Calculated properties

[r2SCAN meta-GGA] SrMn₂As₂ in P3̄m1, #164, (112̄0)-oriented surface, 4.0 Å slab (remark: not the ground state): total magnetic moment per atom = 1.60 μB per atom
[DFT (PBEsol)] R8 Ge in R3̄, #148, (101̄0)-oriented surface, H-terminated 6.4 Å slab: VBM depth below vacuum = 4.80 eV
[DFT (PBEsol)] Sc₃AlN₄ in C2/m, #12, (010)-oriented surface, 4.6 Å slab: theoretical Eg^dir = 0.359 eV
[DFT (PBE)] NbZrO₄ in P4̄m2, #115, silicon-on-niobium substitution (Si(Nb)), doped at 1 in 4, biaxially strained by -2.4% in the (001) plane (remark: doubtful): density of states N(E) averaged over approximately EF ± 0.4 eV = 0.438 states/eV per atom
[revPBE] In₃SbBi₂ in P3m1, #156, germanium-on-indium substitution (Ge(In)) (next to 1 Bi and 3 Sb), with 16.7% germanium: density of states N(E) averaged over approximately EF ± 0.4 eV = 0.199 states/eV per atom
[r2SCAN meta-GGA] wurtzite BP in P63mc, (10-10) surface, 13.8 Å film (remark: doubtful: it includes the strain energy of another functional's geometry): surface formation energy = 1.60 J m⁻²
[revPBE] NbTiO₄ in I4̄m2, #119, (100)-oriented surface, 5.9 Å slab: theoretical VBM–CBM gap = 0.00 eV
[PBE+D3(BJ)] Cd2SSe in R3m, (11-20) surface, 6.3 Å film: E_vac − E_CBM = 4.02 eV
[DFT (PBEsol)] Pb₂ZrTiO₆ in P4mm, #99, nitrogen-on-oxygen substitution (N(O)) (next to 1 Ti), with 16.7% nitrogen (remark: doubtful): maximum spin magnetic moment on a single atom = 0.540 μB
[optB88-vdW] Bi₂BrCl₅, two-dimensional structure (remark: doubtful): VBM depth below vacuum = 7.90 eV
[DFT (PBEsol)] gray antimony (Sb), neutral hydrogen interstitial defect (Hᵢ), cell size N_atoms = 32: maximum host-atom displacement = 0.222 Å
[PET-OMAD-S+D3(BJ) (machine-learned potential)] In₂AlP₂As in P3m1, #156: formation energy = -0.21 eV per atom